Calculated properties

rVV10 run on monoclinic MgPb2I6 (magnesium lead iodide) (C2/m), free-standing 2D crystal, 1-layer finished: energy of cleavage = 0.24 J m⁻²
r2SCAN meta-GGA run on tetragonal Fe6Co intermetallic (I4/mmm) finished: lattice parameter along the a axis = 2.843 Å, c = 20.08 Å, theoretical density = 8.062 g/cc, average nearest-neighbor distance = 2.460 Å, average distance between Fe and its 8 nearest neighbours = 2.473 Å
HSE06 hybrid DFT run on orthorhombic BaYNO(100) surface (Pca21), 10.7 Å thick film finished: theoretical E_gap = 1.90 eV
HSE06 hybrid DFT run on Ag4SiGeTe6 (Cm) finished: V/N = 31.1 Å3/atom
DFT (PBEsol) run on tetragonal Ru2Ge3 (ruthenium germanide) (P-4c2), substitutional Tc on the Ru site (site 1 of 3), on 1 of 16 sublattice sites finished: substitution energy E_sub = 0.89 eV
HISS run on orthorhombic VSnS4 (vanadium tin sulfide) (Pmn21), free-standing 2D crystal, 1-layer finished: net spin moment = 0.17 μB/atom
DFT (PBEsol) run on monoclinic Mn3Ir2Se8 (manganese iridium selenide) (C2/m) (remark: not the ground state) finished: net spin moment = 0.85 μB/atom
DFT (PBEsol) run on Pd5S2 (C2/c), (001) surface, 13.4 Å film finished: E_surf = 0.96 J m⁻²
rev-vdW-DF2 run on trigonal SnZrNb2S8 (tin zirconium niobium sulfide) (P3m1), substitutional Cu on the Sn site, on 1 of 4 sublattice sites finished: density of states within about 0.4 eV of the Fermi energy = 0.437 states/eV per atom
r2SCAN meta-GGA run on orthorhombic In2Ag2Au2BiSb (Amm2) finished: average distance between Ag and its 9 nearest neighbours = 2.974 Å
r2SCAN meta-GGA run on orthorhombic CaAuZnGa2 intermetallic (Imm2), neutral Au on the Ga site (4-fold site), supercell size: 25 atoms finished: average outward displacement of the defect's nearest neighbors = 0.096 Å, maximum host-atom displacement Δr_max = 0.110 Å
MVS run on orthorhombic Zr2AuC (zirconium gold carbide) (Cmcm), (001) slab, 9.3 Å thick film finished: work function Φ = 3.70 eV
DFT-LDA run on triclinic Sn3Ge4 (tin germanide) (P-1), neutral interstitial Sn, supercell size: 28 atoms finished: density of states within about 0.4 eV of the Fermi energy = 0.151 states/eV per atom
PBE0-1/3 run on CuBiTe3 (Cmc21) finished: theoretical E_gap = 1.65 eV
DFT (PBEsol) run on monoclinic neptunium disilicide (NpSi2) (C2/c), neutral Np vacancy defect, silicon-rich, 24 atoms/cell finished: defect formation enthalpy ΔH_f = 2.35 eV
r²SCAN+SOC run on orthorhombic plutonium (Pu) (Fddd), (010) slab, 4.1 Å thick film finished: density of states within about 0.2 eV of the Fermi energy = 3.350 states/eV per atom